Simulation summary

Crystal, Symmetry, Theory, Result
FeO, No. 15, r²SCAN+U, mean atoms-in-molecules (AIM) charge on Fe 1.42 e; mean atoms-in-molecules (AIM) charge on O -1.42 e
Sc6AsS3, No. 11, r²SCAN, mean atoms-in-molecules (AIM) charge on Sc 1.26 e; mean atoms-in-molecules (AIM) charge on As -2.08 e; mean atoms-in-molecules (AIM) charge on S -1.83 e
Pb6Te4O12Br4, No. 12, r²SCAN, mean atoms-in-molecules (AIM) charge on Pb 1.43 e; mean atoms-in-molecules (AIM) charge on Te 2.28 e; mean atoms-in-molecules (AIM) charge on Br -0.71 e; mean atoms-in-molecules (AIM) charge on O -1.24 e
EuFe2(SeO3)4, P2/m, r²SCAN+U, mean atoms-in-molecules (AIM) charge on Eu 2.01 e; mean atoms-in-molecules (AIM) charge on Fe 1.89 e; mean atoms-in-molecules (AIM) charge on Se 2.08 e; mean atoms-in-molecules (AIM) charge on O -1.18 e
Ni8MnSc3, No. 160, r²SCAN, mean atoms-in-molecules (AIM) charge on Sc 1.53 e; mean atoms-in-molecules (AIM) charge on Mn 0.52 e; mean atoms-in-molecules (AIM) charge on Ni -0.64 e
Al2Ir2Y, No. 139, r²SCAN, mean atoms-in-molecules (AIM) charge on Y 1.84 e; mean atoms-in-molecules (AIM) charge on Ir -2.94 e; mean atoms-in-molecules (AIM) charge on Al 2.02 e
Al2CoLa5, No. 55, r²SCAN, mean atoms-in-molecules (AIM) charge on La 0.96 e; mean atoms-in-molecules (AIM) charge on Co -1.72 e; mean atoms-in-molecules (AIM) charge on Al -1.54 e
YbClF, No. 129, r²SCAN, mean atoms-in-molecules (AIM) charge on Yb 1.66 e; mean atoms-in-molecules (AIM) charge on Cl -0.82 e; mean atoms-in-molecules (AIM) charge on F -0.84 e
Cu2Na3KAs2, No. 6, r²SCAN, mean atoms-in-molecules (AIM) charge on K 0.71 e; mean atoms-in-molecules (AIM) charge on Na 0.81 e; mean atoms-in-molecules (AIM) charge on Cu -0.16 e; mean atoms-in-molecules (AIM) charge on As -1.41 e
C10H16N6S, P-1, r²SCAN+rVV10, mean atoms-in-molecules (AIM) charge on C 0.43 e; mean atoms-in-molecules (AIM) charge on H 0.10 e; mean atoms-in-molecules (AIM) charge on N -0.97 e; mean atoms-in-molecules (AIM) charge on S -0.10 e
TeSe2, No. 1, r²SCAN+rVV10, mean atoms-in-molecules (AIM) charge on Te 0.23 e; mean atoms-in-molecules (AIM) charge on Se -0.11 e
La6CoSn2S14, P3, r²SCAN, mean atoms-in-molecules (AIM) charge on La 1.96 e; mean atoms-in-molecules (AIM) charge on Co 0.97 e; mean atoms-in-molecules (AIM) charge on Sn 1.60 e; mean atoms-in-molecules (AIM) charge on S -1.14 e
Sc4PtAg2In, R-3m, r²SCAN, mean atoms-in-molecules (AIM) charge on Sc 1.55 e; mean atoms-in-molecules (AIM) charge on Pt -2.47 e; mean atoms-in-molecules (AIM) charge on Ag -1.28 e; mean atoms-in-molecules (AIM) charge on In -1.17 e
Al4PtCa, No. 51, r²SCAN, mean atoms-in-molecules (AIM) charge on Ca 1.32 e; mean atoms-in-molecules (AIM) charge on Pt -4.75 e; mean atoms-in-molecules (AIM) charge on Al 0.86 e
PrP5, No. 11, r²SCAN, mean atoms-in-molecules (AIM) charge on Pr 1.81 e; mean atoms-in-molecules (AIM) charge on P -0.36 e
PtRh3La2Ge4, No. 115, r²SCAN, mean atoms-in-molecules (AIM) charge on La 1.60 e; mean atoms-in-molecules (AIM) charge on Rh -0.82 e; mean atoms-in-molecules (AIM) charge on Pt -0.95 e; mean atoms-in-molecules (AIM) charge on Ge 0.05 e